Simulation summary

Q: What does PBEsol+DMFT give for a Nb dopant on a Ta site in wolframite-type scandium tantalate (substituted fraction x = 1/4)?
A: The largest lasting moment of a d shell in the paramagnet is 0.051 μB and the largest instantaneous moment of a d shell is 1.354 μB.

Q: What does r2SCAN meta-GGA give for an O dopant on a N site in potassium cyanide (KCN) (#59) (substituted fraction x = 1/8)?
A: The net spin moment of the cell is 1 μB and the largest spin moment on one atom is 0.191 μB.

Task: estimate the PET-OMat-S (machine-learned potential) result for Nb₂VIr₅ (#38).
Answer: formation energy -0.54 eV/atom

Task: estimate the r²SCAN+SOC result for Ta₄Nb₃ (#191).
Answer: volume 18.4 Å³/atom

Task: estimate the r2SCAN meta-GGA result for a neutral interstitial Li atom in RbNaIrF₆ (#149) (27-atom simulation cell).
Answer: largest shift of a host atom 0.321 Å

Task: estimate the HSE06 hybrid DFT result for Y₅CuGa₄(1 0 1) (#123) (t_film = 10.2 Å) (remark: doubtful: it includes the strain energy of another functional's geometry).
Answer: surface energy 1.39 J/m2

Task: estimate the GGA-PBEsol result for TaNbCr4 (I-4m2).
Answer: volume 13.5 Å³/atom

Q: What does HSE06 hybrid DFT give for a (100) film of Zr3Ta2C5 (about 14 Å thick ({211} on the underlying cubic axes), with Mo for the outermost Ta)?
A: The density of states within about 0.2 eV of the Fermi level is 0.251 states/eV per atom.

Q: What does r2SCAN meta-GGA give for TiAuZn₂(1 1 0) (#216) (t_film = 6.6 Å)?
A: The mean distance to the nearest neighbour is 2.628 Å, the distance between the film's outermost nuclei is 5.222 Å and the shortest distance between two atoms is 2.599 Å.

Q: What does r2SCAN meta-GGA give for neutral antisite Ag on the Pd sublattice (site 3 of 3) in Ca₂Pd₄AgSb₃ (#115) (30-atom simulation cell)?
A: The density of states within about 0.4 eV of the Fermi level is 0.400 states/eV per atom.

Task: estimate the HSE06 hybrid DFT result for La₄InTe₃(1 0 0) (#139) (t_film = 12.8 Å).
Answer: work function 3.10 eV

Task: estimate the r²SCAN+rVV10 result for a Sb dopant on an Al site in C38-type manganese aluminum germanide (substituted fraction x = 1/8).
Answer: substitution energy 1.67 eV